| Formula | System | Theory | Remark | ¹⁹⁷Au Fermi contact term a_iso [MHz] | Axial hyperfine constant b of the ¹⁹⁷Au nucleus (where A∥ = a + 2b) [MHz] |
|---|---|---|---|---|---|
| diamond cubic silicon | gold–sodium complex (Au(Si)–Naᵢ), charge -1, spin 1/2, about C1 symmetry, nucleus: Au with 4 Si at 2.33 to 2.50 Å and 1 Na at 2.57 Å, part of the defect, 2.5 Å from the atom with the most spin | r2SCAN on HSE06 geometries | transition-metal guests' couplings missed their lab check; the orbital term is left out, and may be large | -16.9 | 16.1 |